First-principles data

ZnGaCN3 (space group #9) | r2SCAN+rVV10 | magnetic moment per atom: 0.0 Bohr magnetons per atom